Simulation summary

Crystal & Case & Theory & WBI(Ta–O_leaving) & q_IAO(central Ta) [e] & IAO atomic charge on the departing O atom [e] & Ta-F Wiberg bond order (forming bond) \\
\hline
TS1 (aqueous Ta–O cleavage by HF2⁻, TaO(OH)2-OTaO(OH)2 cluster model of Ta2O5) & 2 further explicit waters, etchant at 1 mol/L, a path on which the metal first binds the new group; at this point: Ta-F forms and H transfer & ωB97M-V/SMD//B3LYP-D4 & 0.98 & 1.95 & -0.84 & 0.11 \\